We ran LDA on Zr$_{2}$Ge$_{2}$SeS (#99) (remark: doubtful) and found that its N(E) within ~0.2 eV of E$_{F}$ is 0.154 states/eV per atom.
We ran PBE on In4Te3 (R-3m) and found that its N(E) within ~0.2 eV of E$_{F}$ is 0.497 states/eV per atom.
When MnP-type PdGe (-2% biaxial strain in the (010) plane) is calculated with PBEsol, the N(E) within ~0.2 eV of E$_{F}$ is 0.268 states/eV per atom, the E(ε) − E(0) is 5.429 meV atom⁻¹ and the average in-plane stress (σ$_{xx}$ + σ$_{yy}$)/2 (tensile > 0) is -2.762 GPa.
When ZrTiSi$_{4}$ (#38) (-2.4% biaxial strain in the (100) plane) is calculated with LDA, the N(E) within ~0.2 eV of E$_{F}$ is 0.230 states/eV per atom, the E(ε) − E(0) is 15.56 meV atom⁻¹ and the average in-plane stress (σ$_{xx}$ + σ$_{yy}$)/2 (tensile > 0) is -7.135 GPa.
We ran LDA on GeSSe (#10) and found that its N(E) within ~0.2 eV of E$_{F}$ is 0.170 states/eV per atom.
We ran AM05 on Ag (#12) and found that its N(E) within ~0.2 eV of E$_{F}$ is 0.274 states/eV per atom and its mean Fermi speed is 13.85 10⁵ m/s.
When RuCo$_{7}$ (#38) is calculated with PBE, the N(E) within ~0.2 eV of E$_{F}$ is 1.093 states/eV per atom, the spin polarisation near the Fermi level is -32.13 % and the largest on-site spin moment is 1.663 Bohr magnetons.
When LiAg$_{2}$Tl (#139) is calculated with WC, the N(E) within ~0.2 eV of E$_{F}$ is 0.317 states/eV per atom.
We ran vdW-DF-cx on Li$_{2}$CuAs (#225) and found that its N(E) within ~0.2 eV of E$_{F}$ is 0.296 states/eV per atom and its mean Fermi speed is 5.645 10⁵ m/s.
When AgSbS$_{2}$ (#47) (+2.4% biaxial strain in the (001) plane) is calculated with PBEsol, the N(E) within ~0.2 eV of E$_{F}$ is 0.550 states/eV per atom, the mean Fermi speed is 5.128 10⁵ m/s, the E(ε) − E(0) is 4.771 meV atom⁻¹ and the average in-plane stress (σ$_{xx}$ + σ$_{yy}$)/2 (tensile > 0) is 1.336 GPa.
When SrAl$_{2}$NbO$_{6}$ (#121) is calculated with r2SCAN, the N(E) within ~0.2 eV of E$_{F}$ is 0.372 states/eV per atom.
When SnPt3 (Pm-3m) (on the lattice of VPt3) is calculated with r²SCAN+rVV10, the N(E) within ~0.2 eV of E$_{F}$ is 0.262 states/eV per atom.
We ran PBE on zeta′-Au$_{5}$Sn and found that its N(E) within ~0.2 eV of E$_{F}$ is 0.266 states/eV per atom.
When HfZr$_{3}$N$_{4}$ (#221) (on the lattice of HfTi3N4) is calculated with PBEsol, the N(E) within ~0.2 eV of E$_{F}$ is 0.268 states/eV per atom, the arithmetic mean of the Voigt and Reuss shear moduli is 236.7 GPa, the modulus of elasticity (Hill average) is 617.9 GPa, the second-order elastic constant C$_{11}$ is 1210 GPa, the second-order elastic constant C$_{12}$ is 186.7 GPa and the second-order elastic constant C$_{44}$ is 133.0 GPa.
We ran r2SCAN on a sheet of TaTe2 (+1.5% biaxial strain in its plane) and found that its N(E) within ~0.2 eV of E$_{F}$ is 0.878 states/eV per atom, its E(ε) − E(0) is 5.523 meV atom⁻¹ and its mean in-plane 2D stress (positive = tensile) is 1.492 N/m.
When face-centered cubic Pb is calculated with PBE, the N(E) within ~0.2 eV of E$_{F}$ is 0.519 states/eV per atom and the mean Fermi speed is 13.56 10⁵ m/s.
When Na$_{6}$ZnSb$_{2}$ (#12) is calculated with r2SCAN, the N(E) within ~0.2 eV of E$_{F}$ is 0.256 states/eV per atom.
We ran PBE+D3(BJ) on Hf2TiSe6 (P-3m1) (remark: doubtful) and found that its N(E) within ~0.2 eV of E$_{F}$ is 0.150 states/eV per atom.
We ran PBE on Sn2FeNbO6 (P4/mmm) (remark: not the ground state) and found that its N(E) within ~0.2 eV of E$_{F}$ is 0.309 states/eV per atom, its spin polarisation near the Fermi level is -46.62 % and its largest on-site spin moment is 3.209 Bohr magnetons.
We ran LDA on TaWCrC (#164) and found that its N(E) within ~0.2 eV of E$_{F}$ is 0.807 states/eV per atom.
When CsCl-type ZnRh is calculated with PBEsol, the N(E) within ~0.2 eV of E$_{F}$ is 0.817 states/eV per atom and the mean Fermi speed is 4.562 10⁵ m/s.
When Ti2NbVN4 (C2/m) is calculated with r2SCAN, the N(E) within ~0.2 eV of E$_{F}$ is 0.450 states/eV per atom.
When Pb$_{3}$CGe$_{2}$ (#119) is calculated with PBE, the N(E) within ~0.2 eV of E$_{F}$ is 0.332 states/eV per atom.
When AuAg$_{3}$ (#59) (+2.4% uniaxial strain along [010]) is calculated with LAK, the N(E) within ~0.2 eV of E$_{F}$ is 0.220 states/eV per atom.